First-principles data

* hydrogenated amorphous carbon (a-C:H, 36 at.% H, C$_{96}$H$_{54}$ cell), reaction C=C + NH3 → C(NH2)-CH of one molecule with one C=C bond, at one 1.34 Å bond picked as typical, with the attacked C bonded to 1 H and 2 C, and the double bond's other C to 3 C at angles of 117° and 126° to the bond, at the transition state: r2SCAN+rVV10 (remark: the glass is a bond-switching model) q$_{Bader}$(attacked C) 0.22 e, Bader partial charge on the other double-bond C -0.20 e, net atomic charge of the molecule's N from Bader analysis -1.11 e, Bader charge of the transferred hydrogen 0.44 e